1. monoclinic HfO2 (space group P21/c), Al on Hf's site next to Sn on Hf's site, charge -1, atom: Sn with 7 O at 2.04 to 2.60 Å, part of the defect: DFT-r2SCAN ground-state q$_{Bader}$(Sn) 2.53 e
2. B4 ZnO, defect pair of a vacancy on the Zn sublattice and Sn incorporated on the Zn sublattice (V$_{Zn}$–Sn$_{Zn}$), charge 0, atom: Sn with 5 O at 1.93 to 2.26 Å, part of the defect: DFT-r2SCAN ground-state q$_{Bader}$(Sn) 2.38 e
3. cubic Al (space group Fm-3m, #225), tin replacing aluminum at the intrinsic stacking fault on the (111) plane: r²SCAN (VASP) tin Bader net charge at the nearest site to the fault plane -1.1 e, minimum Sn–Al separation for the site nearest the fault plane 2.894 angstrom, Sn off-site displacement (site nearest the fault plane) 0.02 angstrom, tin Bader net charge away from the fault (bulk-like site) -1.2 e, distance from Sn to its nearest Al neighbor in the bulk-like region far from the fault 2.894 angstrom, distance of the Sn atom from its ideal site in the bulk-like region far from the fault 0.00 angstrom
4. rutile SnO$_2$, S incorporated on the O sublattice (S$_{O}$), charge 0, atom: Sn with 5 O at 1.94 to 2.12 Å and 1 S at 2.31 Å, 2.3 Å from the defect: DFT-r2SCAN ground-state q$_{Bader}$(Sn) 2.46 e, Bader charge difference Δq of Sn (defective minus pristine crystal) -0.12 e
5. cubic GaAs (space group F-43m, #216), substitutional Sn on the Ga sublattice at an anti-phase boundary on (110), after a lateral shift from the ideal structure, charge state +1: r²SCAN (VASP) tin Bader net charge at the nearest site to the fault plane 0.6 e, minimum Sn–As separation for the site nearest the fault plane 2.600 angstrom, Sn off-site displacement (site nearest the fault plane) 0.03 angstrom, tin Bader net charge away from the fault (bulk-like site) 0.8 e, distance from Sn to its nearest As neighbor in the bulk-like region far from the fault 2.598 angstrom, distance of the Sn atom from its ideal site in the bulk-like region far from the fault 0.01 angstrom
6. hexagonal Ru (space group P6$_3$/mmc, #194), substitutional Sn solute on the Ru site at the (0001) growth fault (I1): DFT-r2SCAN tin Bader net charge at the nearest site to the fault plane 0.58 e, nearest-neighbour distance of Sn at the site closest to the fault plane 2.736 angstrom, tin Bader net charge away from the fault (bulk-like site) 0.63 e, distance between Sn and its closest neighboring atom, far from the fault 2.713 angstrom, V$_{rel}$ (far from the fault) 6.0 Å³
7. Sn dissolved interstitially in amorphous silicon nitride SiN:H with 20% H, q = +2, ensemble mean over amorphous models, lowest-energy site in each: DFT-r2SCAN (remark: the glass is a bond-switching model; the guest binds to a flaw of the glass in some cells) q$_{Bader}$(Sn) 1.29 e, total magnetic moment 0 Bohr magnetons
8. alpha-SnO (space group P4/nmm), vacancy of Sn, charge -2, atom: Sn with 4 O at 2.12 to 2.33 Å, 3.5 Å from the defect: DFT-r2SCAN ground-state q$_{Bader}$(Sn) 1.32 e, Bader charge difference Δq of Sn (defective minus pristine crystal) 0.00 e